First-principles data

InSb3STe5 in Cm by r2SCAN+D3(BJ) -> electron effective mass 0.20 electron masses
Ti5GeSi2 in Fmmm, V_{Ti} (q = 0) center (11-fold site), 32 atoms/cell by GGA-PBEsol (remark: doubtful: it relaxed to a cell whose proportions differ from the given one's by over 8%) -> density of states within about 0.4 eV of the Fermi level 1.016 states/eV per atom
PtTe5 in Cmmm, Pd_{Pt} center, 1 of 6 replaced by optPBE-vdW -> density of states within about 0.4 eV of the Fermi level 0.282 states/eV per atom
Zr10Ga3Sb3 in P-62m, neutral Ga vacancy, 32-atom cell, from the pure elements by HSE (remark: doubtful: it includes the strain energy of another functional's geometry) -> formation energy 4.1 eV
BaCrS2 in P4/nmm, (100) surface, 11.4 Å film by HSE -> magnetic moment 1.0 μB per atom
SrMo17C18 in R3m by r²SCAN -> density of states within about 0.4 eV of the Fermi level 0.376 states/eV per atom
Fe7Ni2 in P-3m1, Al_{Ni} center, 1 of 8 replaced by r²SCAN -> density of states within about 0.4 eV of the Fermi level 0.678 states/eV per atom, spin polarisation near the Fermi level -58.85 %, net spin moment of the cell 81.39 μB, largest spin moment on one atom 2.919 μB
Hf2TiGeO8 in P2/m, F_{i} (q = 0) center, 24 atoms/cell by WC -> computed widest gap near the Fermi level 1.739 eV, computed gap between filled and empty levels 0.298 eV
SrAg3Ga in I4mm, (100) surface, thickness t = 9.4 Å by LDA (remark: doubtful: it includes the strain energy of another functional's geometry) -> surface energy 0.9 J/m²
Mg4RhPd2Au in R-3m, neutral Mg-on-Rh antisite, 32-atom cell by GGA-PBEsol -> density of states within about 0.4 eV of the Fermi level 0.383 states/eV per atom
CsCl-type ruthenium monosilicide in Pm-3m, Pb_{Si} center, 1 of 16 replaced by HISS -> density of states within about 0.4 eV of the Fermi level 0.108 states/eV per atom
ordered Cs0.2Rb0.8F in C2/m, (100) surface, thickness t = 11.6 Å by r²SCAN -> electron affinity 0.7 eV
Cu6TaVTe8 in P-4m2 by r²SCAN -> lattice constant a 8.391 Å, lattice constant c 5.932 Å
SbS2 in C2/m, Te substituting for S (site 1 of 4), 6.25% Te by HSE06+D3 (remark: doubtful: the cells may differ in a second way, such as a distortion that only some of them made, so their differences needn't come from the stated change) -> computed widest gap near the Fermi level 1.847 eV, computed gap between filled and empty levels 1.847 eV
Ti6W3Co2Ni in Cmmm by HSE (remark: doubtful: a missing or small moment may come from starting with too little spin, or none) -> formation energy -0.1 eV per atom
β-arsenic telluride in R-3m, Pb_{As} center, 1 of 14 replaced by rVV10 -> substitution energy -0.3 eV